## gas-phase oxygen atom transfer reaction Ir(CH2CHCH2)(CO)2 + N2O → IrO(CH2CHCH2)(CO)2 + N2
PBE0-D3(BJ)//ωB97X-D3(BJ) results
remark: the same calculation in ωB97M-V missed its lab check on transition metals' reaction enthalpies
298 K reaction enthalpy: -21.7 kJ/mol

## gas-phase protolysis TaH3Cp2 + CH3OH → TaH3(CH3O)Cp + CpH
PBE0-D3(BJ)//ωB97X-D3(BJ) results
remark: the same calculation in ωB97M-V missed its lab check on transition metals' reaction enthalpies
298 K reaction enthalpy: 83.2 kJ/mol